Calculated properties

Crystal  Symmetry  System  Functional  E_vac − E_CBM [eV]
Pb2CdTe3  P-3m1, no. 164  (11-20) face, film thickness 11.1 Å  r²SCAN  3.95